Calculated properties

Calculations on Al2B2GaN5 (I-4m2) with v2-sregTM yield an orientationally averaged effective hole mass (harmonic average) of 1.035 m0.
With MACE-MPA-0 (machine-learned potential), we obtain for Fe2Ni3V (P4/mmm) a mean atomic volume of 11.6 A^3/atom.
With EAM (force field), we obtain for AuNi2Zr5 (P-4m2) a softest optical mode frequency at q = 0 (negative if unstable) of -31.46 cm^-1.
Calculations on RuCo2CuAl4 (I4/mmm) (+1.5% biaxial strain in the (001) plane, other dimensions held) with r²SCAN (remark: doubtful) yield an E(ε) − E(0) of 6.979 meV atom⁻¹.
Calculations on CoMn6Ni (P-6m2) with v2-sregTM (remark: doubtful) yield a net spin moment of 0.11 μ_B/atom.
With MACE-MPA-0 (machine-learned potential), we obtain for In2La4O (I4/mmm) a bulk modulus K of 52 GPa.
Calculations on Pd5S (C2/m) with WC yield a near-Fermi-level density of states (DOS, window half-width ≈ 0.2 eV) of 0.824 states/eV per atom.
With r²SCAN, we obtain for Ge3Se5Sn3Te (P4mm) (under biaxial strain of -0.8% in the (001) plane) an E(ε) − E(0) of 1.673 meV atom⁻¹ and an average in-plane stress (tensile positive) of -1.171 GPa.
With GGA-PBEsol, we obtain for Cd2Cl2O2Zn (C2/m) a formation energy of -1.13 eV atom⁻¹.
Calculations on Cl4Sb4Se3Te (P3m1) with LDA yield a mean atomic volume of 27.1 A^3/atom.
Calculations on ZrAu3 (Pmmn) (-1.5% biaxial strain in the (010) plane) with r²SCAN yield a near-Fermi-level density of states (DOS, window half-width ≈ 0.2 eV) of 0.470 states/eV per atom, an E(ε) − E(0) of 4.849 meV atom⁻¹ and an average in-plane stress (tensile positive) of -2.749 GPa.
With GGA-PBEsol, we obtain for FeRh3Al2 (P4/mmm) a softest optical mode frequency at q = 0 (negative if unstable) of 118.6 cm^-1.